DFT results

formula & space group & theory & bulk modulus B$_0$ [GPa] \\
\hline
Li2Nb2Se3S & P3m1 & DFT (r2SCAN) & 75 \\
InAlPSb & P3m1, #156 & DFT (r2SCAN) & 58 \\
SrLi$_2$Ag & Cmcm, #63 & hybrid DFT (HSE06) & 19 \\
Zr$_2$AlC MAX phase & P6$_3$/mmc, #194 & DFT (r2SCAN) & 131 \\